First-principles data

Q: What does DFT-HSE06 give for BaGaLaO6Re (P-43m)?
A: The maximum local moment m_max is 1.34 Bohr magnetons and the saturation magnetization is 0.14 T.